crystal; space group; system; expt.; theory; result
(100) NbRu3 surface; I4/mmm, No. 139; 5.8 Å film; -; DFT-r2SCAN; average DOS within approximately ±0.2 eV of the Fermi level 1.295 states/eV per atom
Ta3Mo2Fe; P4/mmm, No. 123; -; -; TM; "average DOS within approximately ±0.2 eV of the Fermi level 0.668 states/eV per atom; spin polarisation in the vicinity of the Fermi level 17.30 %; maximum spin magnetic moment on a single atom 1.102 μ_B"
Ca3Pt4Si2; C2/m, No. 12; neutral missing platinum atom (3-fold site), 27-atom cell; -; SCAN+rVV10; average DOS within approximately ±0.4 eV of the Fermi level 0.455 states/eV per atom
Zr3N4; R-3m; (11-20) surface, 6.8 Å film; "bulk Zr3N4 (cubic Th3P4 type, I-43d): band gap = 1.6 eV (direct; spectroscopy combined with theory, soft X-ray spectroscopy)"; HISS; calculated bandgap energy 2.63 eV
(100) Ag2SiSe3 surface; Cmc21, No. 36; 12.0 Å film; -; rMGGAC; calculated bandgap energy 2.12 eV
V4Cr2Mn3; P-3m1; (11-20) surface, 8.0 Å film; -; DFT-PBEsol; electron work function 4.85 eV
TeBr4; C2/c, No. 15; neutral missing bromine atom (1-fold site), 30-atom cell; -; r²SCAN+D3(BJ); "total magnetization of the cell 1 μ_B; maximum spin magnetic moment on a single atom 0.360 μ_B"
Zr4BN3; Pm-3m, No. 221; neutral missing boron atom, 32-atom cell, from the pure elements; -; DFT-PBEsol; defect formation energy 0.64 eV